Simulation summary

crystal; space group; functional; formation energy [eV per atom]
K4Na2AsSb; P-6m2, hexagonal; r2SCAN+rVV10; -0.54